DFT results

According to rev-vdW-DF2, Ni₂(C₅H₅)₂(CO)₂ in the solid state (ordered model of a disordered molecular solid, P-1 symmetry, primitive-cell Z = 4) has a mean Ni-C bond length of 2.047 Å, a mean bridged Ni-Ni distance of 2.359 Å, a shortest intermolecular O-H contact of 2.38 Å, a shortest intermolecular H-H contact of 2.10 Å, a shortest intermolecular C-H contact of 2.80 Å and a shortest intermolecular Ni-C contact of 3.85 Å.